Simulation summary

reaction Ni(Me-amd)2* → Ni(Me-amd)* + Me-amd* on Ni/Si-terminated NiSi(111) precovered with 7.8 Ni per nm², 1.54 nm² cell, Me-amd: N,N'-dimethylacetamidinate by harmonic transition-state theory on RPBE//rev-vdW-DF2 (remark: the saddle has no imaginary mode on a rigid slab; may be too fast, as any rise to the separated fragments isn't counted) -> log10 of the reactive sticking probability at 300 °C 0.0
amorphous SiO2 with a surface OH density of 4.1 nm⁻², band of the O-H stretch of hydrogen-bonded OH bonded to Si (one mode per cell) at the reacting site before the step O-H* + O-Hf(OMe)3* → (O)2Hf(OMe)2* + MeOH (earlier: Hf(OMe)4 monomer binds at O-H and loses OMe as MeOH), 1.5 nm² cell by DFT (PBEsol) (remark: such values missed their lab check in r2SCAN+rVV10; one small patch, and a learned potential made the glass) -> harmonic normal-mode frequency 2924 cm-1